Computed values

At the ωB97M-V//ωB97X-D3(BJ) level, gaseous ZnMeCl (name: chloro(methyl)zinc) shows a Zn 4s share of the extra electron's orbital in the relaxed anion of 47 %, a C 2p share of the extra electron's orbital in the relaxed anion of 13 %, a Cl 3p share of the extra electron's orbital in the relaxed anion of 7 %, a C 2s share of the extra electron's orbital in the relaxed anion of 5 %, a share of the extra electron's orbital in the relaxed anion that lies outside the free atoms' occupied shells of 27 % and a root-mean-square radius of the extra electron's orbital in the relaxed anion of 2.3 Å.

At the ωB97M-V//ωB97X-D3(BJ) level, gaseous ZnCp (name: (cyclopentadienyl)zinc) shows a Zn 4s share of the extra electron's orbital in the relaxed anion of 92 %, a C 2p share of the extra electron's orbital in the relaxed anion of 5 % and a root-mean-square radius of the extra electron's orbital in the relaxed anion of 1.9 Å.